Calculated properties

[HSE06@PBE] Li2GaAlO4 in No. 12, (010) surface, 5.8 Å film: calculated band gap = 4.8 eV
[SCAN] niobium, (110) surface, 13.8 Å film: calculated band gap = 0.0 eV [measured: bulk Nb (Im-3m): band gap 0 eV (a metal, no gap)]